Calculated properties

| formula | case | theory | remark | shortest carbon–cobalt distance, from the molecule to the surface [angstrom] | maximum fractional increase in the molecule's C-H bond length upon adsorption [%] | net Bader charge of the adsorbed molecule [e] |
|---|---|---|---|---|---|---|
| clean Co(0001) surface | bis(ethylcyclopentadienyl)ruthenium adsorbed, A = 0.84 nm² per cell | r²SCAN+rVV10 | a lower, reacted state exists; crowded by its periodic images | 2.28 | 4 | -0.12 |